Calculated properties

At the HSE06 level, rock-salt barium sulfide in Fm3̄m, no. 225 shows a magnetic moment of 0.0 μB per atom. According to r2SCAN+U, Mo₂Ca₃O₇ in Cc, no. 9 has a magnetic moment of 0.0 μB per atom.